Computed values

Q: What does DFT-LDA give for the V_Si× defect in AsSi₂Sr₅ (I4/mcm) (32 atoms/cell)?
A: The density of states N(E) averaged over approximately E_F ± 0.4 eV is 0.451 states/eV per atom.

Q: What does r²SCAN give for FeGaPt₃ (C2/c)?
A: The shortest interatomic distance d_min is 2.575 Å.